transition-state theory on optB88-vdW//r2SCAN+rVV10 (no better than guessing on published processes) predicts that the initial uptake of methylsilane with no inhibitor on bare buckled-dimer Si(100)-p(2×2) vs a-Al2O3 (7.2 OH/nm²) (precursor pressure of 10 Pa) (remark: r2SCAN+rVV10 missed its lab check on sticking probabilities; first steps on ideal surfaces, not a film's selectivity; one patch of a glass that a learned potential made; the slab has a lower form; this approach missed its lab check on selectivity; uptake on Al2O3 may be too high; uptake on bare Si may be too low) has a log10 of the uptake rate on bare Si over that on Al2O3 (400 °C) of 4.9 and a log10 of the uptake rate on bare Si over that on Al2O3 (500 °C) of 4.4.